NaSmUO$_{5}$ [P2$_{1}$/c, monoclinic] by r2SCAN → theoretical density 7.14 g/cc
ZrTcO$_{4}$ [I-4m2, tetragonal] by HSE06 → calculated band gap 2.56 eV
LaPd$_{2}$VO$_{6}$ [P4$_{2}$/mcm, tetragonal] by r2SCAN → ΔE$_{f}$ -1.92 eV atom⁻¹
Ca$_{3}$AgO$_{4}$ [Pm-3m, cubic] by r2SCAN+DMFT at 600 K → magnetic-ion share of the DOS at whichever edge of that gap has the smaller share 0.00 %
Ba$_{2}$WPN$_{5}$ [Pnma, orthorhombic] by r2SCAN → ΔE$_{f}$ -1.02 eV atom⁻¹
NbZnAlSi [Imm2, orthorhombic] by r2SCAN → V/N 14.9 Å3/atom
LaHfNbO$_{5}$ [Pbca, orthorhombic] by r2SCAN → V/N 13.0 Å3/atom
LaSbS [P4/nmm, tetragonal], start: HSE06 by G0W0 from HSE06 with spin-orbit coupling → energy margin of the topological classification (G0W0) 0.96 eV
FeScSe$_{3}$ [P-1, triclinic] by r2SCAN+rVV10 → largest local moment 3.36 μ_B, volume magnetization μ$_{0M}$ 0.00 T, energy gain of the FM state over the most stable alternative spin configuration -391 meV per magnetic atom
MnInAl2 [P4/mmm] by r2SCAN → net magnetic moment μ 0.81 Bohr magnetons per atom
As$_{2}$O$_{5}$ [P4$_{1}$2$_{1}$2, tetragonal] by r2SCAN → ΔE$_{f}$ -1.19 eV atom⁻¹; vs experiment: As2O5 (P212121): formation enthalpy -924.9 kJ/mol
NdNi2SbO6 [R3] by r2SCAN+U+rVV10 (remark: 4f moments left out) → largest local moment 1.67 μ_B, volume magnetization μ$_{0M}$ 0.00 T, energy gain of the FM state over the most stable alternative spin configuration -42 meV per magnetic atom
AlZrMoS$_{5}$ [R3m, rhombohedral] by r2SCAN+rVV10 (remark: the magnetic order is undecided) → net magnetic moment μ 0.02 Bohr magnetons per atom
SrScAlTiO6 [P21/c] by DD-r2SCANH with spin-orbit coupling → difference between the lowest direct and fundamental band gaps (E$_{dir}$ − E$_{g}$) in DD-r2SCANH 0.06 eV
Tc [Im-3m, cubic] by r2SCAN → theoretical density 11.30 g/cc, atomisation energy per atom 6.03 eV atom⁻¹, Fermi-level density of states 1.325 per eV per atom; vs experiment: Tc (P63/mmc): cohesive energy 158 kcal/mol, or 6.85 eV per atom (298 K); Tc (hexagonal, P63/mmc): density 11.5 g/cm³ (293.15 K)
LaCoC [P2$_{1}$/c, monoclinic] by r2SCAN → modulus of elasticity in shear 44 GPa, E-modulus 118 GPa